{"formula": "R32 Ni3Se2(10-11) on Pa-3 PtP2(100)", "xc": "r²SCAN+rVV10", "shortest distance across [Å]": 2.17, "interface dipole [eV]": -0.74}
{"formula": "BaF2(111) covered by Mo2N(100)", "xc": "r²SCAN+rVV10", "shortest distance across [Å]": 2.28, "interface dipole [eV]": 1.71}
{"formula": "Si(100) covered by Nb5N6(10-10)", "xc": "r²SCAN+rVV10", "shortest distance across [Å]": 1.80, "interface dipole [eV]": -1.14}
{"formula": "Lu2Si2O7(110) covered by LiPb(10-11)", "xc": "r²SCAN+rVV10", "shortest distance across [Å]": 1.89, "interface dipole [eV]": 0.05}
{"formula": "BaZnO2(10-10) covered by PtSi(011)", "xc": "r²SCAN+rVV10", "shortest distance across [Å]": 1.65, "interface dipole [eV]": 2.99}
{"formula": "TiNiSn(110) covered by Mo3B2(201)", "xc": "r²SCAN+rVV10", "shortest distance across [Å]": 2.18, "interface dipole [eV]": 0.58}
{"formula": "Cs2ZrCl6(111) covered by Fe3Al(111)", "xc": "r²SCAN+rVV10", "shortest distance across [Å]": 2.42, "interface dipole [eV]": 0.51}
{"formula": "AuI(001) covered by Sb(0001)", "xc": "r²SCAN+rVV10", "shortest distance across [Å]": 3.70, "interface dipole [eV]": 0.09}